DFT results

Crystal & Symmetry & System & Functional & Remark & Result \\
\hline
MnB$_{2}$ & P6/mmm & $\mathrm{V_{B}}^{0}$, 24-atom host supercell & r2SCAN+rVV10 & - & average DOS within approximately ±0.4 eV of the Fermi level 0.248 states/eV per atom; net magnetic moment of the simulation cell (spin only) 0.000 Bohr magnetons; maximum atom-resolved spin moment 2.666 Bohr magnetons \\
Ti$_{2}$ZrN$_{3}$ & P2/m & - & DFT (LDA) & - & average DOS within approximately ±0.4 eV of the Fermi level 0.395 states/eV per atom \\
VNbAs2Br2 & - & sheet & DFT (PBEsol) & - & average DOS within approximately ±0.4 eV of the Fermi level 0.685 states/eV per atom; spin polarization P close to the Fermi level -9.08 %; maximum atom-resolved spin moment 0.602 Bohr magnetons \\
TiHfB$_{2}$ & P2$_{1}$/m & $\mathrm{V_{Ti}}^{0}$, 32-atom host supercell & DFT (PBEsol) & - & average DOS within approximately ±0.4 eV of the Fermi level 0.555 states/eV per atom \\
Ge$_{7}$C & Cm & $\mathrm{Al_{Ge}}$ (site 6 of 7), 14.3% Al doping & GFN1-xTB (tight binding) & - & average DOS within approximately ±0.4 eV of the Fermi level 0.245 states/eV per atom \\
Ta2Nb3N5 & P-6m2 & Hf substituting for Ta, 1 in 8 & DFT (PBE) & doubtful & average DOS within approximately ±0.4 eV of the Fermi level 0.158 states/eV per atom \\
Ni6CuIn5 & Pmm2 & - & DFT (LDA) & - & average DOS within approximately ±0.4 eV of the Fermi level 0.517 states/eV per atom \\
SnAgNi$_{2}$ & R$\bar{3}$m & (111) biaxial strain, ε$_{∥}$ = +1.6% & WC & - & average DOS within approximately ±0.4 eV of the Fermi level 0.621 states/eV per atom \\
1T-TiS$_{2}$ & - & $\mathrm{V_{Ti}}^{0}$, biaxially strained by +3% in the (0001) plane, cell of 27 atoms & PBE+D3(BJ) & - & average DOS within approximately ±0.4 eV of the Fermi level 0.406 states/eV per atom \\
Bi$_{2}$AgIrLu$_{2}$ & R3m & $\mathrm{Pd_{Ag}}$, 1-in-4 replacement & DFT (PBEsol) & - & average DOS within approximately ±0.4 eV of the Fermi level 0.177 states/eV per atom \\
SnCSi$_{6}$ & R3m & - & DFT (PBEsol) & - & average DOS within approximately ±0.4 eV of the Fermi level 0.157 states/eV per atom \\
PtPd$_{3}$Ge$_{2}$Si$_{2}$ & Cm & - & DFT (LDA) & - & average DOS within approximately ±0.4 eV of the Fermi level 0.263 states/eV per atom; mixing enthalpy with respect to Cm Pd$_{2}$GeSi and Cm Pt$_{2}$GeSi -8.858 meV per atom \\
CoFeC$_{2}$O$_{6}$ & R$\bar{3}$ & - & DFT (LDA) & doubtful & average DOS within approximately ±0.4 eV of the Fermi level 0.712 states/eV per atom; spin polarization P close to the Fermi level -87.55 % \\
NbFeBa$_{2}$O$_{6}$ & P4/mmm & - & r2SCAN+rVV10 & not the ground state & average DOS within approximately ±0.4 eV of the Fermi level 0.114 states/eV per atom; spin polarization P close to the Fermi level -37.74 %; maximum atom-resolved spin moment 3.998 Bohr magnetons \\
TaHf$_{3}$S$_{3}$Se$_{5}$ & - & $\mathrm{Cl_{S}}$ (site 3 of 3) in a sheet, 16.7% Cl doping & DFT (r2SCAN) & - & average DOS within approximately ±0.4 eV of the Fermi level 0.297 states/eV per atom \\
VFe$_{3}$Li$_{2}$O$_{8}$ & P6$_{3}$mc & neutral vanadium-on-Fe antisite, 28-atom host supercell & DFT (PBEsol) & doubtful & average DOS within approximately ±0.4 eV of the Fermi level 0.519 states/eV per atom; spin polarization P close to the Fermi level -77.17 %; net magnetic moment of the simulation cell (spin only) 3 Bohr magnetons; maximum atom-resolved spin moment 1.080 Bohr magnetons \\
Sn$_{3}$In$_{3}$ZrCa & P4mm & - & DFT (PBEsol) & - & average DOS within approximately ±0.4 eV of the Fermi level 0.505 states/eV per atom \\
Ti$_{2}$HfN$_{3}$ & P$\bar{3}$m1 & $\mathrm{V_{N}}^{0}$ (next to 6 Ti), 24-atom host supercell & DFT (r2SCAN) & - & average DOS within approximately ±0.4 eV of the Fermi level 0.405 states/eV per atom \\
S4 V1 W1 & P-6m2 & Br$_{\mathrm{S}}$ (next to 3 V), Br doping level: 6.25% & r2SCAN+rVV10 & - & average DOS within approximately ±0.4 eV of the Fermi level 0.292 states/eV per atom \\
Ti$_{2}$ZrHfN$_{4}$ & I$\bar{4}$m2 & vanadium replacing Ti (site 2 of 2), 1-in-8 replacement & DFT (r2SCAN) & - & average DOS within approximately ±0.4 eV of the Fermi level 0.443 states/eV per atom; net magnetic moment of the simulation cell (spin only) 0.002 Bohr magnetons; maximum atom-resolved spin moment 0.000 Bohr magnetons \\
SiSn & P1 & $\mathrm{B_{Si}}$ (site 4 of 4), 1-in-16 replacement & DFT (PBE) & - & average DOS within approximately ±0.4 eV of the Fermi level 0.121 states/eV per atom \\
MoW$_{2}$Ta$_{2}$ & I4mm & $\mathrm{Nb_{Ta}}$ (next to 4 Mo, 5 Ta and 5 W), +3% equibiaxial strain parallel to (001), Nb doping level 25% & DFT (r2SCAN) & - & average DOS within approximately ±0.4 eV of the Fermi level 0.574 states/eV per atom \\
Ag$_{2}$Cu$_{3}$Mg$_{3}$ & C222 & - & DFT (PBEsol) & - & average DOS within approximately ±0.4 eV of the Fermi level 0.303 states/eV per atom; mixing enthalpy with respect to C222 Mg$_{3}$Cu$_{5}$ and C222 Mg$_{3}$Ag$_{5}$ 24.51 meV per atom \\
Si4Ge3C & P-43m & P substituting for Ge, 1 in 12 & GFN1-xTB (tight binding) & - & average DOS within approximately ±0.4 eV of the Fermi level 0.107 states/eV per atom \\
NbTaCN & P3m1 & $\mathrm{F_{N}}$, 25% F-doped, at a (0001) biaxial strain of -2.4% (ordered structure's axes) & DFT (PBE) & doubtful & average DOS within approximately ±0.4 eV of the Fermi level 0.358 states/eV per atom \\
In$_{5}$Th$_{3}$ & Cmcm & $\mathrm{Cd_{In}}$ (site 2 of 3), 1-in-20 replacement & DFT (PBEsol) & - & average DOS within approximately ±0.4 eV of the Fermi level 0.563 states/eV per atom \\
CuHf2Sb3 & P-4m2 & - & DFT (PBE) & - & average DOS within approximately ±0.4 eV of the Fermi level 0.532 states/eV per atom \\
GeSiCSn & R3m & - & DFT (PBE) & - & average DOS within approximately ±0.4 eV of the Fermi level 0.059 states/eV per atom \\
Ni$_{4}$Pt$_{3}$Ge$_{3}$Si & P3m1 & - & DFT (PBEsol) & - & average DOS within approximately ±0.4 eV of the Fermi level 0.440 states/eV per atom \\
delta′-NbN & P6$_{3}$/mmc & - & DFT (LDA) & - & average DOS within approximately ±0.4 eV of the Fermi level 0.213 states/eV per atom \\
ZrAl & P$\bar{6}$m2 & vanadium replacing Zr, 1-in-18 replacement & DFT (r2SCAN) & - & average DOS within approximately ±0.4 eV of the Fermi level 0.938 states/eV per atom \\
TaNb2W3C5 & Cm & - & DFT (LDA) & - & average DOS within approximately ±0.4 eV of the Fermi level 0.388 states/eV per atom \\